DFT results

According to rVV10, ReMoO6 (space group P21/m) has an average distance from the Re site to its 5 nearest neighbors of 1.889 angstrom.